{"compound": "a free-standing (001) film of 6 cation layers cut from monoclinic (P21/c) HfO2", "system": "2×1 cell, bare", "method": "r²SCAN+rVV10", "remark": "not checked against measurements", "effective coordination number in cation layer 1 from the surface, averaged over both faces": 4.9, "effective coordination number in cation layer 2 from the surface, averaged over both faces": 6.3, "effective coordination number in cation layer 3 from the surface, averaged over both faces": 6.6}